Compound; System; Theory; Harmonic wavenumber [cm-1]
gallium nitride; Ga-site Si adjacent to the N self-interstitial, charge +1, Cs symmetry, local vibrational mode: the 2nd highest of 11, shared by the defect's N and Si; HSE06 at r2SCAN's lattice; 896